Calculated properties

## a-In–Ga–Zn–O with cation ratio In:Ga:Zn = 3:1:1, O atom (bonded to 3 In and 1 Ga; 3.13 Å from the defect) at interstitial H (charge +1; as a hydroxyl; nearest metals Zn at 2.4 Å, In at 2.6 Å, In at 2.7 Å, In at 2.8 Å and In at 3.4 Å)
r²SCAN results
remark: such values missed their lab check; a learned potential made the glass
NQCC C_Q for ¹⁷O: 3.30 MHz
electric-field-gradient (EFG) asymmetry η: 0.46

## amorphous In-Ga oxide (In:Ga = 3:1), O atom (bonded to 4 In at 2.15 to 2.37 Å), defect-free, quenched sample 6
r²SCAN results
remark: such values missed their lab check; a learned potential made the glass
NQCC C_Q for ¹⁷O: -2.30 MHz
electric-field-gradient (EFG) asymmetry η: 0.34

## a-In–Ga–Zn–O with cation ratio In:Ga:Zn = 2:3:1, O atom (bonded to 2 Ga at 1.80 to 1.86 Å), defect-free, quenched sample 4
r²SCAN results
remark: such values missed their lab check; a learned potential made the glass
NQCC C_Q for ¹⁷O: -5.17 MHz
electric-field-gradient (EFG) asymmetry η: 0.84

## a-In–Ga–Zn–O with cation ratio In:Ga:Zn = 2:1:2, O atom (bonded to 1 In, 1 Ga and 2 Zn at 1.96 to 2.18 Å), defect-free, quenched sample 5
HSE06 on r²SCAN geometries results
remark: such values missed their lab check; a learned potential made the glass
NQCC C_Q for ¹⁷O: -2.15 MHz

## amorphous In-Ga mixed oxide with a molar In-to-Ga ratio of 1:5, O atom (bonded to 1 In and 2 Ga; 2.86 Å from the defect) at an O vacancy holding one H (charge +1; as H on metal; the missing O was bonded to 1 In and 2 Ga; nearest metals Ga at 1.9 Å, Ga at 2.1 Å, In at 2.2 Å, Ga at 3.6 Å and Ga at 3.6 Å)
LAK on r²SCAN geometries results
remark: such values missed their lab check; a learned potential made the glass
NQCC C_Q for ¹⁷O: 4.34 MHz

## amorphous In-Zn oxide (In:Zn = 1:2), O atom (bonded to 1 In and 3 Zn; to 4 Zn without the defect; 2.73 Å from the defect) at an O vacancy (charge +2; the missing O was bonded to 3 In and 1 Zn; nearest metals In at 2.2 Å, Zn at 2.2 Å, In at 2.5 Å, In at 2.5 Å and Zn at 3.2 Å)
LAK on r²SCAN geometries results
remark: such values missed their lab check; a learned potential made the glass; includes a lasting rearrangement of the glass
NQCC C_Q for ¹⁷O: 2.54 MHz

## a-In–Ga–Zn–O with cation ratio In:Ga:Zn = 4:2:3, O atom (bonded to 3 In and 1 Zn; 2.86 Å from the defect) at an O vacancy (charge 0; the missing O was bonded to 1 In, 1 Ga and 1 Zn; nearest metals Ga at 1.7 Å, Zn at 1.9 Å, In at 2.4 Å, Zn at 3.0 Å and Zn at 3.5 Å)
r²SCAN results
remark: such values missed their lab check; a learned potential made the glass
NQCC C_Q for ¹⁷O: -2.15 MHz
electric-field-gradient (EFG) asymmetry η: 0.58

## amorphous Ga-Zn oxide (Ga:Zn = 1:5), O atom (bonded to 4 Zn; 3.65 Å from the defect) at interstitial H (charge +1; as a hydroxyl; nearest metals Ga at 2.4 Å, Zn at 2.4 Å, Zn at 2.5 Å, Ga at 2.6 Å and Zn at 2.7 Å)
LAK on r²SCAN geometries results
remark: such values missed their lab check; a learned potential made the glass
NQCC C_Q for ¹⁷O: -1.34 MHz

## amorphous In-Zn oxide (In:Zn = 2:1), O atom (bonded to 3 In and 1 Zn; 2.61 Å from the defect) at interstitial H (charge -1; as H on metal; nearest metals Zn at 1.7 Å, In at 2.1 Å, In at 2.2 Å, In at 3.0 Å and In at 3.0 Å)
r²SCAN results
remark: such values missed their lab check; a learned potential made the glass; usually not the lowest form at this charge
NQCC C_Q for ¹⁷O: -3.09 MHz
electric-field-gradient (EFG) asymmetry η: 0.25

## a-In–Ga–Zn–O with cation ratio In:Ga:Zn = 3:1:2, O atom (bonded to 2 In and 2 Ga; 3.97 Å from the defect) at an O vacancy holding one H (charge -1; as H on metal; the missing O was bonded to 1 In and 3 Zn; nearest metals Zn at 1.7 Å, Zn at 1.9 Å, In at 2.0 Å, Zn at 2.1 Å and Zn at 3.3 Å)
r²SCAN results
remark: such values missed their lab check; a learned potential made the glass; it may ionize in a larger cell; metals trap two of the electrons, and in HSE06 such forms are almost never as stable as charge +1
NQCC C_Q for ¹⁷O: 3.78 MHz
electric-field-gradient (EFG) asymmetry η: 0.45

## amorphous Ga-Zn oxide (Ga:Zn = 1:1), O atom (neighbours Ga at 1.85 Å (which has 4 O), Ga at 1.86 Å (4 O), Zn at 2.10 Å (3 O); 3.36 Å from the defect) at an O vacancy (charge 0; the missing O was bonded to 2 Ga and 1 Zn; nearest metals Ga at 1.6 Å, Zn at 1.7 Å, Ga at 2.8 Å, Zn at 3.0 Å and Ga at 3.2 Å)
LAK on r²SCAN geometries results
remark: such values missed their lab check; a learned potential made the glass
NQCC C_Q for ¹⁷O: 5.39 MHz
electric-field-gradient (EFG) asymmetry η: 0.26

## a-In–Ga–Zn–O with cation ratio In:Ga:Zn = 2:1:3, O atom (bonded to 1 Ga and 2 Zn at 1.81 to 1.98 Å), defect-free, quenched sample 7
HSE06 on r²SCAN geometries results
remark: such values missed their lab check; a learned potential made the glass
NQCC C_Q for ¹⁷O: 3.38 MHz